DFT results

[DFT (r2SCAN)] BaSnS₃ (space group Pnma, #62), (0 1 2)-oriented surface: E_surf = 0.4 J/m²
[r2SCAN+rVV10] ordered MgTe₀.₂₅Se₀.₇₅ (space group Pmn2₁, #31), (0 1 0)-oriented surface: E_surf = 0.5 J/m²
[DFT (r2SCAN)] chalcopyrite-type ZnGeP₂, (2 1 3)-oriented surface: E_surf = 1.0 J/m²
[DFT (r2SCAN)] MnGe (space group P6₃/mmc, #194), (10-10)-oriented surface: E_surf = 1.3 J/m²
[DFT (r2SCAN)] CaH₄As₂O₈ (space group P-1, #2), (1 -1 0)-oriented surface: E_surf = 0.4 J/m²
[DFT (r2SCAN)] NdPtIn (space group P-62m, #189), (11-21)-oriented surface: E_surf = 1.1 J/m²
[r2SCAN+U] Rb₂NiO₂ (space group I4/mmm, #139), (1 1 0)-oriented surface: E_surf = 0.2 J/m²
[DFT (r2SCAN)] K₂HgGeSe₄ (space group I-42m, #121), (1 1 0)-oriented surface: E_surf = 0.2 J/m²
[r2SCAN+rVV10] BiInO₂ (space group P6₃/mmc, #194), (10-11)-oriented surface: E_surf = 0.9 J/m²
[DFT (r2SCAN)] MnB (space group Cmcm, #63), (1 0 1)-oriented surface: E_surf = 2.5 J/m²
[DFT (r2SCAN)] chalcopyrite CuAlSe₂ (space group I-42d, #122), (1 1 0)-oriented surface: E_surf = 0.5 J/m²
[DFT (r2SCAN)] SrMg2P2 (space group P-3m1), (10-11) surface: E_surf = 0.6 J/m²
[DFT (r2SCAN)] cotunnite-type SrH2 (space group Pnma), (001) surface: E_surf = 0.6 J/m²
[DFT (r2SCAN)] CrS (space group P6₃/mmc, #194), (11-20)-oriented surface: E_surf = 0.6 J/m²
[DFT (r2SCAN)] NaLuTi2O6 (space group Pmn21), (110) surface: E_surf = 1.3 J/m²
[r2SCAN+rVV10] Ba₅Bi₂O₂ (space group C2/m, #12), (1 1 -1)-oriented surface (remark: perhaps lowered by a distortion): E_surf = 0.6 J/m²